DFT results

At the PBEsol level, sigma-5 (310)[001] symmetric tilt grain boundary in fcc Ir with Pd impurity (solute coverage of one atom per 0.94 nm²) (remark: the same calculation in r2SCAN missed its lab check) shows a ΔE_seg for the most stable segregation site, bulk Ir substitutional reference (negative = attractive) of -0.56 eV.